Computed values

formula	space group	system	method	remark	WF [eV]
indium aluminum antimonide (In2AlSb3)	Pmmn, No. 59	(001)-oriented surface, thickness t = 10.5 Å	DFT-PBEsol	-	4.3
hafnium titanium niobium nitride (HfTiNbN3)	P3m1, No. 156	(11-20)-oriented surface, thickness t = 9.3 Å	DFT-HSE06	-	2.9
praseodymium aluminum hydride (PrAlH6)	R-3m, No. 166	(11-20)-oriented surface, thickness t = 12.6 Å	DFT-PBEsol	-	4.2
titanium iridium silicide (Ti2IrSi2)	C2/m, No. 12	(010)-oriented surface, thickness t = 5.8 Å	r2SCAN+SOC	-	4.5
Y-Au-Al compound YAu8Al2	C2/m, No. 12	(110)-oriented surface, thickness t = 8.1 Å	DFT-r2SCAN	-	4.9
TiNb2Mo	Fm-3m	(110) surface, 4.5 Å film	DFT-PBEsol	-	4.4
zirconium monotelluride	-	Cl_Te defect in a sheet, on 1 of 18 sublattice sites	DFT (LDA)	-	3.9
V3WAl2C2	P3m1	(11-20) surface, 4.4 Å film	SOGGA	-	4.0
cerium ruthenium silicide (CeRuSi3)	I4mm, No. 107	(100)-oriented surface, thickness t = 6.2 Å	r2SCAN+SOC	-	4.1
platinum boride (Pt5B2)	C2/c, No. 15	(110)-oriented surface, thickness t = 9.0 Å	GAM	-	5.0
Pt-Ni-Cu compound Pt2NiCu9	P-3m1, No. 164	(0001)-oriented surface, thickness t = 12.5 Å	r2SCAN+rVV10	doubtful: the k-mesh, or the interpolation on it, may be too coarse	5.0
Mg-Pd compound MgPd2	Pnma, No. 62	(100)-oriented surface, thickness t = 10.9 Å	HISS	-	4.3